Computed values

Cs2NaIrH6 (P-3m1)
functional: r2SCAN
electron effective mass: 0.48 m_e

Rb3Li2RhF9 (P-3m1)
functional: r2SCAN
nearest neighbours (Li–F): 1.83 Å
nearest neighbours (Rh–F): 1.92 Å
nearest neighbours (Rb–F): 2.89 Å

trigonal RbGaPH (P3m1)
functional: HSE06
calculated band gap: 2.55 eV

orthorhombic intermetallic RhPd14Pt (Amm2)
functional: r2SCAN
volume: 15.0 Å³/atom

Na2NpHfN4 (P2/m)
functional: r2SCAN
sizes of spin moments (with spin-orbit coupling, Np): 1.00 μB

tetragonal thallium silver vanadium sulfide (TlAg2VS4) (I-42m)
functional: r2SCAN
band centre from the valence band top (filled shells, V 3d): -2.95 eV
electrons per atom (filled shells, S 3p): 4.7
band centre from the valence band top (filled shells, S 3p): -3.12 eV

tetragonal La2HgO2S2 (P4_2/nmc)
functional: r2SCAN
quadrupole coupling size (O): 0.446 MHz
highest NQR line (O): 0.131 MHz
field gradient Vzz (S): -9.90 ×10²¹ V/m²
field gradient's asymmetry (S): 0.52
quadrupole coupling size (S): 16.6 MHz
highest NQR line (S): 8.67 MHz

Cd2Br3Cl (Pm)
functional: r2SCAN+rVV10 shifted to the HSE06 gap
refractive index at long wavelengths: 1.96
electronic permittivity: 3.82
refractive index at 589 nm: 2.00
birefringence at long wavelengths: 0.032
birefringence at 589 nm: 0.034
Abbe number: 28

Y2Fe3Ir (P63/mmc)
functional: r2SCAN
electrons per atom (filled shells, Y 4d): 2.3
band centre from the Fermi level (filled shells, Y 4d): -2.20 eV
electrons per atom (filled shells, Fe 3d): 6.7
band centre from the Fermi level (filled shells, Fe 3d): -2.60 eV
electrons per atom (filled shells, Ir 5d): 8.1
band centre from the Fermi level (filled shells, Ir 5d): -2.93 eV

tetragonal intermetallic Y3Ni2Cu (P4/mmm)
functional: r2SCAN
reflectance (450 nm): 38 %
reflectance (550 nm): 41 %
reflectance (633 nm): 47 %
reflectance (650 nm): 49 %

monoclinic C13H21NO3 (P2_1)
functional: r2SCAN+rVV10
field gradient Vzz (N): -10.3 ×10²¹ V/m²
field gradient's asymmetry (N): 0.08
quadrupole coupling size (N): 5.07 MHz
highest NQR line (N): 3.91 MHz

orthorhombic intermetallic Ca2Pd4Zn5 (Fmmm)
functional: r2SCAN
shear modulus: 34.0 GPa
Young's modulus: 90.1 GPa
Poisson ratio: 0.33
density: 6.86 g/cm³
hydrostatic bulk modulus: 83.9 GPa
universal anisotropy index: 0.31